Computed values

GGA-PBEsol gives Fe3PtNi2 (Cmmm, orthorhombic) an electronic density of states near the Fermi level (within about 0.2 eV) of 0.625 states/eV per atom, a spin polarization near E_F of -39.42 % and a largest local magnetic moment (spin contribution) of 2.698 Bohr magnetons.